Crystal; Space group; System; Method; Remark; Result
Cd4MgBeS2Se4; No. 8; -; optB86b-vdW; doubtful: it includes the strain energy of another functional's geometry; formation energy -0.7 eV per atom
Sr2Ag2AsPO8; No. 38; +2% uniaxial strain along [010], other dimensions held; HSE06; -; calculated band gap 3.4 eV
NiSnF6; R-3; -3% uniaxial strain along [0001]; LAK; -; calculated band gap 3.3 eV
CaCu2SiTe4; No. 121; -; HSE06; -; "calculated smallest direct gap 2.236 eV; hole mass (harmonic mean over directions) 0.486 m_e"
ordered Hg0.25Mg0.75S0.5Te0.5; No. 160; -; r2SCAN+rVV10; -; mean electron effective mass 0.14 electron masses
CdSnSTe; No. 8; -; BEEF-vdW; -; formation energy -0.4 eV per atom
Ta2MoCu6Al3; Cmmm; -; HSEsol+SOC; -; calculated band gap 0.0 eV
KTaF6; Fm-3m; on the lattice of TlTaF6; r2SCAN0; -; calculated band gap 9.9 eV
Ti5TaAl2C4; No. 164; -; HSE06; -; volume 13 Å³ per atom
CsCu3O2; No. 164; -; PBEsol; -; long-wavelength refractive index (mean over directions) 2.226
ordered In0.2Ga0.8P0.2As0.8; No. 8; -; HSE06; -; volume 23 Å³ per atom
In4PBiSb2; Amm2; -; r2SCAN; without LO-TO splitting; highest zone-center phonon frequency 273 cm⁻¹